{"formula": "V5Sn", "sg": "Cmmm", "xc": "r2SCAN", "Bader partial charge averaged over V sites [e]": 0.20, "Bader partial charge averaged over Sn sites [e]": -0.99}
{"formula": "LaCo4Cu", "sg": "P-6m2", "xc": "r2SCAN", "Bader partial charge averaged over La sites [e]": 1.41, "Bader partial charge averaged over Co sites [e]": -0.27, "Bader partial charge averaged over Cu sites [e]": -0.34}
{"formula": "CoNi2Pt", "sg": "Cm", "xc": "r2SCAN", "Bader partial charge averaged over Co sites [e]": 0.36, "Bader partial charge averaged over Ni sites [e]": 0.13, "Bader partial charge averaged over Pt sites [e]": -0.62}
{"formula": "Tl2Cr2VSe6", "sg": "C2/m", "xc": "r2SCAN", "Bader partial charge averaged over Tl sites [e]": 0.61, "Bader partial charge averaged over Cr sites [e]": 1.25, "Bader partial charge averaged over V sites [e]": 1.44, "Bader partial charge averaged over Se sites [e]": -0.86}
{"formula": "PtRhSnO6", "sg": "P42nm", "xc": "r2SCAN", "Bader partial charge averaged over Pt sites [e]": 1.76, "Bader partial charge averaged over Rh sites [e]": 1.68, "Bader partial charge averaged over Sn sites [e]": 2.62, "Bader partial charge averaged over O sites [e]": -1.01}
{"formula": "La6PtBr10", "sg": "P-1", "xc": "r²SCAN+rVV10", "Bader partial charge averaged over La sites [e]": 1.71, "Bader partial charge averaged over Pt sites [e]": -2.78, "Bader partial charge averaged over Br sites [e]": -0.75}
{"formula": "Sr2CoPtO6", "sg": "P-1", "xc": "r²SCAN+U", "Bader partial charge averaged over Sr sites [e]": 1.63, "Bader partial charge averaged over Co sites [e]": 1.75, "Bader partial charge averaged over Pt sites [e]": 1.80, "Bader partial charge averaged over O sites [e]": -1.14}
{"formula": "Ba3SiO", "sg": "Pnma", "xc": "r²SCAN+rVV10", "Bader partial charge averaged over Ba sites [e]": 1.21, "Bader partial charge averaged over Si sites [e]": -2.16, "Bader partial charge averaged over O sites [e]": -1.48}
{"formula": "Ba2AuAs", "sg": "Fm-3m", "xc": "r²SCAN+rVV10", "Bader partial charge averaged over Ba sites [e]": 1.30, "Bader partial charge averaged over Au sites [e]": -0.98, "Bader partial charge averaged over As sites [e]": -1.62}
{"formula": "Ta4NbMo3", "sg": "Pmmm", "xc": "r2SCAN", "Bader partial charge averaged over Ta sites [e]": 0.41, "Bader partial charge averaged over Nb sites [e]": 0.18, "Bader partial charge averaged over Mo sites [e]": -0.60}
{"formula": "BaEuCd4", "sg": "P6/mmm", "xc": "r2SCAN", "Bader partial charge averaged over Ba sites [e]": 1.23, "Bader partial charge averaged over Eu sites [e]": 1.19, "Bader partial charge averaged over Cd sites [e]": -0.60}
{"formula": "YbFe4Sb12", "sg": "Im-3", "xc": "r2SCAN", "Bader partial charge averaged over Yb sites [e]": 1.41, "Bader partial charge averaged over Fe sites [e]": 0.00, "Bader partial charge averaged over Sb sites [e]": -0.12}